{"compound": "delafossite CuInO2", "method": "PBEsol", "lowest optical phonon at the zone centre (negative if imaginary) [cm⁻¹]": 125.2}
{"compound": "Ga2AlPAs2", "space_group": "#156", "system": "at 8 GPa", "method": "HSE06", "calculated band gap [eV]": 1.76}